With r²SCAN with HSE06 band edges, we obtain for a Gd_C center in carbon (Fd-3m, no. 227) (remark: this method missed its lab check) a highest stable charge q of 2 e and a lowest stable charge state of -1 e. Calculations on a Nb_Si center in GeSi3 (P-4m2, no. 115) (chemically ordered alloy, 2g lattice site, coordination shell of 2 Si and 2 Ge with mean radius 2.38 Å) with r²SCAN with HSE06 band edges (remark: this method missed its lab check) yield a highest stable charge q of 1 e and a lowest stable charge state of -1 e. Calculations on a Na_Ba center in tetragonal BTO with r²SCAN with HSE06 band edges (remark: the perfect host is probably unstable at 0 K; this method missed its lab check) yield a highest stable charge q of 1 e and a lowest stable charge state of -1 e. Calculations on interstitial H in α-Si3N4 (P31c) with DFT-HSE06 (remark: a lower state may be missing) yield a highest stable charge q of 1 e and a lowest stable charge state of -1 e. Calculations on Cd on Sn's site in rutile SnO2 (P42/mnm) with r²SCAN with HSE06 band edges (remark: a further charge may be stable) yield a highest stable charge q of 0.00 e and a lowest stable charge state of -2 e. With dielectric-dependent range-separated hybrid r²SCAN, we obtain for Nb_Zr in free-standing monolayer 1T-ZrSe2 a highest accessible stable charge state q of 1 e and a most negative stable charge state of -2 e. With DFT-HSE06, we obtain for a Cu_i center in zinc blende indium arsenide (remark: a lower state may be missing; this method missed its lab check) a highest stable charge q of 1 e and a lowest stable charge state of 0.00 e. Calculations on a H_N center in Al7BN8 (Cm, no. 8) (ordered alloy, 2a site coordinated by 1 B and 3 Al at an average distance of 1.83 Å) with DFT-HSE06 yield a highest stable charge q of 2 e. Calculations on B on As's site in CuAu-ordered GaAlAs2 (P-4m2) (an ordered alloy) with r²SCAN with HSE06 band edges (remark: a further charge may be stable) yield a highest stable charge q of 0.00 e and a lowest stable charge state of -2 e. Calculations on a C_P center in cubic gallium phosphide with r²SCAN with HSE06 band edges (remark: this method missed its lab check) yield a highest stable charge q of 0.00 e and a lowest stable charge state of -1 e. With r²SCAN+rVV10 with HSE06 band edges, we obtain for a Si_As center in arsenic selenide (C2/m, no. 12) (4i site, CN = 6 (Se), mean d = 2.68 Å) (remark: this method missed its lab check) a highest stable charge q of 1 e and a lowest stable charge state of 0.00 e. Calculations on a Fe_i center in h-boron nitride with DD-RSH-CAM (remark: a lower state may be missing; this method missed its lab check) yield a highest stable charge q of 2 e and a lowest stable charge state of -1 e. Calculations on a C_Ga center in monoclinic gallium(III) oxide (4i site, CN = 4 (O), mean d = 1.85 Å) with r²SCAN with HSE06 band edges (remark: this method missed its lab check) yield a highest stable charge q of 1 e and a lowest stable charge state of 0.00 e. Calculations on a Sr_Ga center in indium gallium zinc oxide (R3m, no. 160) with r²SCAN with HSE06 band edges (remark: a further charge may be stable; this method missed its lab check) yield a highest stable charge q of 0.00 e and a lowest stable charge state of -1 e. Calculations on a La_C center in 4H-silicon carbide (P6_3mc, no. 186) (at the 2b Wyckoff position with 4 Si nearest neighbours, average distance 1.88 Å) with DFT-HSE06 (remark: a charge may not be stable; a further charge may be stable; not checked against measurements) yield a highest stable charge q of 5 e. With DD-RSH-CAM, we obtain for a Pb_Ta center in B-tantala (remark: the carriers may be the host's own; a charge may not be stable; this method missed its lab check) a highest stable charge q of 1 e. Calculations on Ti on Dy's site in Dy2O3 (Ia-3) (on the 8a site with 6 O neighbours at a mean 2.28 Å) with r²SCAN with HSE06 band edges (remark: this method missed its lab check) yield a highest stable charge q of 1 e and a lowest stable charge state of -1 e. Calculations on a F_N center in sinoite (disilicon dinitride oxide) with DFT-HSE06 yield a highest stable charge q of 2 e and a lowest stable charge state of -2 e. With DFT-HSE06, we obtain for a Mg_i center in sapphire (aluminum oxide) (remark: a lower state may be missing; a further charge may be stable; this method missed its lab check) a highest stable charge q of 2 e and a lowest stable charge state of 0.00 e. With DD-RSH-CAM, we obtain for a Na_i center in wurtzite aluminum nitride (P6_3mc, no. 186) (remark: a lower state may be missing; a further charge may be stable; this method missed its lab check) a highest stable charge q of 1 e and a lowest stable charge state of 0.00 e. Calculations on the P_S substitution with a neighbouring V_S on the far side of free-standing 1L 2H-MoS2 with dielectric-dependent range-separated hybrid r²SCAN yield a highest accessible stable charge state q of 1 e and a most negative stable charge state of -1 e. Calculations on a Be_Si center in diamond cubic silicon with r²SCAN with HSE06 band edges (remark: a further charge may be stable) yield a highest stable charge q of 0.00 e and a lowest stable charge state of -2 e. With DD-RSH-CAM, we obtain for a Ru_Al center in rhombohedral aluminium fluoride (remark: a further charge may be stable) a highest stable charge q of 2 e and a lowest stable charge state of -2 e. Calculations on a P_Ti center in cubic STO (Pm-3m, no. 221) with r²SCAN with HSE06 band edges (remark: this method missed its lab check) yield a highest stable charge q of 1 e and a lowest stable charge state of 0.00 e. With DD-RSH-CAM, we obtain for a C_i center in FeSi-type ruthenium monosilicide (remark: a lower state may be missing; a further charge may be stable; a charge may not be stable; this method missed its lab check) a highest stable charge q of 2 e and a lowest stable charge state of 0.00 e. Calculations on a P_i center in diamond-cubic germanium with DFT-HSE06 (remark: a lower state may be missing; this method missed its lab check) yield a highest stable charge q of 1 e and a lowest stable charge state of -1 e. Calculations on a F_O center in C-type yttria with r²SCAN with HSE06 band edges (remark: a further charge may be stable; this method missed its lab check) yield a highest stable charge q of 1 e and a lowest stable charge state of 0.00 e. With DD-RSH-CAM, we obtain for a Mg_W center in 2H-tungsten diselenide a highest stable charge q of 0.00 e and a lowest stable charge state of -2 e. With DD-RSH-CAM, we obtain for a Cu_i center in B4 zinc oxide (remark: a lower state may be missing; this method missed its lab check) a highest stable charge q of 2 e and a lowest stable charge state of 0.00 e. Calculations on a Cd_Hf center in polar orthorhombic hafnia (Pca2_1, no. 29) with DD-RSH-CAM (remark: a further charge may be stable) yield a highest stable charge q of 0.00 e and a lowest stable charge state of -2 e. Calculations on a Sr_Cu center in cuprite copper(I) oxide with DD-RSH-CAM (remark: a further charge may be stable; this method missed its lab check) yield a highest stable charge q of 1 e and a lowest stable charge state of 0.00 e. With r²SCAN+rVV10 with HSE06 band edges, we obtain for a Se_P center in zinc blende indium phosphide (remark: this method missed its lab check) a highest stable charge q of 1 e and a lowest stable charge state of 0.00 e.